Calculated properties

formula, symmetry, system, lab value, theory, remark, ionisation energy [eV]
h-GaTe, -, "two-dimensional structure, 1 layer", GaTe (C2/m): ionisation energy 4.95 eV, PBE+D3(BJ), -, 5.32
Ga2PAs(110), No. 26, 3.4 Å film, -, PBE, -, 5.44
4H-ZnS(10-10), -, 16.7 Å film, ZnS (phase not stated): ionisation energy 7.5 eV, PBEsol+D3, -, 5.92
Be4CdS3Se2(11-20), No. 160, 3.6 Å film, -, r2SCAN, -, 6.61
thorium brannerite (Ti2ThO6), -, "(010) slab, 3.8 Å film", -, r2SCAN, -, 7.25
KLaTiO4, P4/nmm, "(100) surface, 5.7 Å film", -, PBEsol, -, 4.30
HfO2, -, "(001)-oriented slab, about 10 Å thick", -, PBEsol, -, 5.92
2H-Ge(11-20), -, "10.0 Å film, hydrogen-capped", -, PBEsol, -, 4.46
wurtzite HgTe(10-10), -, 4.0 Å film, HgTe (F-43m): ionisation energy 5.5 eV (photoelectric threshold), PBE, -, 5.15
Cd2ZnSe3, I-4m2, "(100) surface, 8.5 Å film", -, TPSS, -, 5.72
w-BN(10-10), -, 8.8 Å film, -, RPBE, -, 6.25
MgO2(11-20), No. 166, 6.3 Å film, -, HSE06@PBE, -, 6.16
matlockite-type LaOCl(100), -, 10.3 Å film, -, PBE+D3(BJ), -, 5.61
GaAs(110), -, 8.2 Å film, "ionisation energy 5.47 eV ((110) face, 300 K, photoelectric threshold)", PBE, -, 4.96
Si3N4, -, "(0001)-oriented slab, about 7 Å thick, with P for the outermost N", -, PBEsol, -, 5.83
wolframite TaInO4(001), -, 7.8 Å film, -, r2SCAN, -, 6.86
Pb2SSe, P3m1, "(11-20) surface, 4.2 Å film", -, optB88-vdW, -, 4.85
Ge4Si(100), No. 12, "5.7 Å film, hydrogen-capped", -, PBEsol, -, 4.92
GaCuS2(11-20), No. 156, 3.7 Å film, -, PBEsol, -, 5.53
GeBiSbTe4, -, "Vac_Te⁰ (next to 3 Ge) in a sheet, 28-atom cell", -, PBEsol, doubtful, 4.58
MgHgZnTe3, P3m1, "(11-20) surface, 6.7 Å film", -, PBEsol, -, 5.27
AgCl, -, "(001)-oriented slab, about 11 Å thick", -, PBEsol, -, 5.44
SnTiZr2N4Cl4, No. 42, "two-dimensional structure, 2 layers", -, LDA, doubtful, 6.83
HgCd2STe2(010), No. 44, 6.7 Å film, -, HSE06@PBE, -, 5.64